Computed values

1. Co4Ga3Ge [R-3m], on the lattice of Co4Ga3Sn: MACE-MPA-0 (machine-learned potential) B0 108 GPa
2. Cr3Ir13 [Amm2]: r²SCAN B0 316 GPa
3. Ca2I6Pb [P-31m, #162]: rev-vdW-DF2 B0 14 GPa
4. GeHfMnRh [F-43m, #216]: GGA-PBEsol B0 211 GPa
5. C2Lu3 [P-3m1, #164]: PET-MAD-S 1.6 (machine-learned potential) B0 71 GPa
6. ordered Ga0.625Al0.375P [R3m, #160]: PET-OMAD-S (machine-learned potential) B0 80 GPa
7. Ge4Sc2Y [Immm, #71]: GGA-PBEsol B0 87 GPa
8. RaSSrTe [Cm, #8]: PET-MAD-S 1.6 (machine-learned potential) B0 39 GPa
9. Cd2Ge3O8 [C2/m, #12]: GGA-PBEsol B0 155 GPa
10. Zr3Ta4C7 [R3m]: MACE-MPA-0 (machine-learned potential) B0 329 GPa
11. Ag3NO3Se [R3c, #161]: GGA-PBEsol B0 52 GPa
12. Cs2NiTeO6 [P-3m1], on the lattice of Cs2PdTeO6: PET-OMAD-S (machine-learned potential) B0 29 GPa
13. F6LuW [Fm-3m, #225]: GGA-PBEsol B0 98 GPa
14. CuPd7 [Fmmm, #69]: PET-OMat-S (machine-learned potential) B0 155 GPa
15. NbPt2 [Fd-3m, #227]: PET-OMat-S (machine-learned potential) B0 234 GPa
16. Ta5Ti2W [P-4m2, #115]: EAM (force field) B0 166 GPa